Computed values

Formula & System & Theory & Remark & Result \\
\hline
hydroxylated (101) surface of α-cristobalite SiO$_{2}$, 4.9 OH nm⁻², all single silanols & reaction O-SiMe3* + H → O-SiMe2(CH2)* + H2 (hydrogen abstraction by a radical; following O-H* + SiMe3(NMe2) → O-SiMe3* + HNMe2; the grafted Si is bonded to one O of the surface), A = 1.63 nm² per surface cell & HSE06-D3(BJ)//r2SCAN+rVV10 & not checked against measurements & E$_{ads}$ before reaction (negative = bound) -0.01 eV; net reaction energy including product desorption, from separated reactants to separated products -0.01 eV; reaction energy excluding product desorption (separated reactants to adsorbed products) -0.05 eV; energy required to desorb the gaseous product 0.03 eV \\
(OH + H)/Si(100)-(2×1) at one pair per dimer with all OH along the same edge of the row & reaction O-H* + InMe3 → O-InMe2* + CH4 (first ligand exchange), in-plane supercell area of 1.18 nm² & RPBE//r2SCAN+rVV10 & not checked against measurements & adsorption energy E$_{ads}$ of the reactant (negative = exothermic) 0.19 eV; reaction energy after byproduct desorption, relative to the separated reactants -1.15 eV; energy change on going from infinitely separated reactants to surface-bound products, before any desorb -1.11 eV; ΔE$_{des}$ (gaseous product) -0.04 eV \\